Calculated properties

ZnO (zinc oxide), substitutional gold on the zinc site (AuZn), charge state +1, Au relaxed off-center | DFT (r2SCAN) | d(Au–O) for the 2 closest O neighboring Au or its starting site 2.01 Å | Au–O distance (3rd to 4th nearest O among the neighbors of Au and of its initial site) 2.35 Å